Ca2RhAgN (space group P4/mmm), V_Ag[0] defect, supercell of 30 atoms
functional: PBEsol+DMFT
long-time d-shell moment in the paramagnet (maximum over sites): 0.070 Bohr magnetons
maximum equal-time d-shell moment: 1.161 Bohr magnetons

Mg3HgS4 (space group Cmmm), neutral Mg vacancy (site 2 of 2), 32-atom cell
functional: r2SCAN meta-GGA
mean outward NN displacement Δr around the defect: 0.149 Å
largest displacement magnitude among host-lattice atoms: 0.264 Å

WMoGe4 (space group P4/mmm), (110) face, thickness t = 11.7 Å
functional: vdW-DF3-opt1
vacuum work function: 4.56 eV

Cu2GaAsSe4 (space group I-42m)
functional: DFT (PBEsol)
softest optical mode frequency at q = 0 (negative if unstable): 42.99 1/cm

InAl2NP2 (space group I-4m2)
functional: HSE06 hybrid DFT
ΔHf: -0.53 eV atom⁻¹

TiAlN2 (space group R-3m)
functional: DFT (PBEsol)
average DOS within approximately ±0.2 eV of the Fermi level: 0.323 states/eV per atom
mean magnitude of the group velocity on the Fermi surface: 5.083 10⁵ m/s

Mn7CdO12 (space group Im-3)
functional: PBEsol+DMFT
long-time d-shell moment in the paramagnet (maximum over sites): 3.947 Bohr magnetons
maximum equal-time d-shell moment: 4.028 Bohr magnetons

MgPd4Zn2Ga (space group P4/mmm)
functional: vdW-DF-C09
average DOS within approximately ±0.4 eV of the Fermi level: 0.312 states/eV per atom

KYTe2 (space group R-3m), (10-10) face, thickness t = 7.7 Å
functional: DFT-LDA
computed minimum direct band gap: 0.992 eV

Co2Ni2Si3Ge5 (space group Cm)
functional: r²SCAN+rVV10
average DOS within approximately ±0.4 eV of the Fermi level: 0.263 states/eV per atom

CsC2N5 (space group C2/c), (001) surface, 12.0 Å film
functional: SevenNet-0+D3(BJ) (machine-learned potential)
γ_surf: 0.12 J m-2

Na4LiI5 (space group Immm), V_I[0] defect (site 3 of 3), supercell of 50 atoms
functional: DD-r²SCANH
computed largest gap near EF: 3.510 eV
computed energy separation between the highest filled and lowest empty states: 1.841 eV
net spin magnetization integrated over the cell: 1 Bohr magnetons
max. atomic spin moment ms: 0.009 Bohr magnetons